Simulation summary

Formula; Space group; System; Method; Calculated widest gap near the Fermi level [eV]; Calculated gap between filled and empty levels [eV]; Net spin moment of the cell [μB]; Largest spin moment on one atom [μB]
monoclinic NaInGe2O6; C2/c; neutral Na-on-In antisite, 40-atom cell; B3LYP; 2.695; 1.879; 2; 0.718